According to r2SCAN0, H4MnAs3NS6 [R3] (+2.25% biaxial strain in the (0001) plane, other dimensions held) has a largest local spin magnetic moment μ_spin of 4.619 μB. According to mTASK, AgMn2GaSe4 [I-42m] (remark: not the ground state) has a largest local spin magnetic moment μ_spin of 4.596 μB. At the PBEsol+SOC level, VOI [P2/c] shows a largest local spin magnetic moment μ_spin of 1.618 μB and a highest atom-resolved orbital moment mL in absolute value of 0.031 μB. At the vdW-DF-C09 level, FeGe2F6 [P-1] (-3% biaxial strain in (001), no Poisson relaxation) shows a largest local spin magnetic moment μ_spin of 3.641 μB. According to DD-r2SCANH, Rb5RhSeO2 [P4/mmm] has a largest local spin magnetic moment μ_spin of 1.531 μB. At the MS1 level, Ru2Ir9Co [P4/mmm] (biaxially strained by -2.4% in the (001) plane) (remark: doubtful) shows a largest local spin magnetic moment μ_spin of 1.569 μB. According to MGGAC, Cr3GaTiSe8 [R3m] (ferromagnetic alignment) has a largest local spin magnetic moment μ_spin of 3.033 μB. At the DFT-PBEsol level, PbVF6 [R-3] (in the unit cell of PbMoF6) (remark: doubtful) shows a largest local spin magnetic moment μ_spin of 0.773 μB. At the HSE06+D3 level, IrNO2F6 [Cmmm] shows a largest local spin magnetic moment μ_spin of 1.390 μB. According to LC-ωPBE, RbCrS2O8 [P-3] has a largest local spin magnetic moment μ_spin of 2.827 μB. At the DFT-HSE06 level, KGdTe2 [R-3m] (+1.5% [1-100] uniaxial strain, lateral dimensions fixed) shows a largest local spin magnetic moment μ_spin of 6.884 μB. According to HSE06+D3(BJ), Zr2VS4Te2 [Cm] has a largest local spin magnetic moment μ_spin of 1.777 μB.